{"formula": "vacuum-separated Hf0.5Zr0.5O2 (110) slab containing 8 cation layers and constructed from the monoclinic structure (space group P21/c)", "case": "Hf and Zr in alternate planes, with 2 × (O replaced by 2 F) on each face per 38 Å² cell", "xc": "r2SCAN+rVV10", "remark": "not checked against measurements; the k-mesh can miss a band edge", "IE (higher-E_vac face) [eV]": 9.81, "ionisation energy on the lower-vacuum-level side [eV]": 9.74, "depth of the conduction band minimum below the higher of the two surface vacuum levels [eV]": 5.27, "E_vac − E_CBM on the side where the vacuum level is lower [eV]": 5.20, "calculated energy band gap (counting any surface states) [eV]": 4.54}
{"formula": "chlorinated monoclinic HfO2(-111), with 2.3 terminal Cl and 6.9 bridging Cl per nm²", "case": "butanethiol adsorbed, 1.31 nm² cell, gas at 10 Pa", "xc": "transition-state theory on ωB97M-V//r2SCAN+rVV10", "remark": "not checked against measurements; includes the strain of a crowded layer", "log10(θ) at adsorption-desorption equilibrium for the intact molecule, 250 °C, reactions ignored": -7.8}
{"formula": "adsorbate-free Mo (110) facet", "case": "surface Mo atom (bonded to H and 10 Mo, and to 2 C of the adsorbate; 0.1 Å above the adsorbate-free surface's top heavy atom; one of 2 alike) beside the adsorbed product of the step ZnEt* → Zn* + Et* (earlier: ZnEt2 dissociates at its bond to Et), coverage 0.89 per nm²", "xc": "r2SCAN+rVV10", "remark": "the product may have lower forms", "interatomic distance between bonded Mo and H atoms [Å]": 2.05, "minimum Mo–Mo bond length [Å]": 2.70, "longest Mo–Mo bond [Å]": 3.17, "distance from Mo to the nearest C atom of the adsorbate [Å]": 2.26, "max. Mo-C bond length (substrate-adsorbate) [Å]": 2.52}
{"formula": "Hf(NEt2)4 adsorbed on amorphous SiO2 with 4.1 OH per nm²", "case": "coverage 0.34 per nm², intact", "xc": "RPBE-D3//r2SCAN+rVV10", "remark": "the same calculation in r2SCAN+rVV10 missed its lab check; one small patch, and a learned potential made the glass; the surface is metastable, as it has a lower form; at best metastable, as a reacted form is lower in r2SCAN+rVV10", "electronic adsorption energy ΔE_ads, exothermic negative [eV]": -1.29}
{"formula": "initially bare Al(111), after adsorbing 21.8 H per nm²", "case": "reaction 1/2 H2(g) → H(surface), 0.83 nm² cell", "xc": "rev-vdW-DF2//r2SCAN+rVV10", "remark": "r2SCAN+rVV10 missed its lab check; a rebuilt layer, which a real surface needn't reach", "coverage-averaged reaction energy, 0 → this coverage [eV]": 0.06, "ΔE_r averaged over the coverage interval starting at 14.5 nm⁻² and ending at this coverage [eV]": 0.03}
{"formula": "zinc blende Si0.5Ge0.5", "case": "B incorporated on the Ge sublattice, an ordered alloy, charge -1, Td symmetry, local vibrational mode: the highest of 2, 3-fold degenerate", "xc": "DFT-r2SCAN", "Δω_harm (¹¹B→¹⁰B at defect B) [cm-1]": 23.4}
{"formula": "reaction [Pd(H2O)4]²⁺ + C2H3O2⁻ ⇌ [Pd(C2H3O2)(H2O)3]⁺ + H2O in aqueous solution", "case": "ligand, in any protonation state: acetate", "xc": "DLPNO-CCSD(T)/CBS//B3LYP-D4 plus ωB97M-V/SMD solvation with no outer waters", "remark": "the same calculation in ωB97M-V/SMD missed its lab check; the method's mean absolute error on like measurements is 9.5 log units", "base-10 logarithm of the binding constant K at 25 °C": 16.0}
{"formula": "near-interface Ge DB (three O back bonds) in nitrided GeO2 on Ge(001)", "case": "5.1 Å into the amorphous GeO2 from interface 1, total charge 0, reaction: Ge• + H2 → Ge-H + H", "xc": "DFT-HSE06", "remark": "one path at one site in one model; the end was held apart, and is no minimum; not checked against measurements", "final-state energy relative to the isolated neutral dangling bond and gas-phase H2 [eV]": 1.07}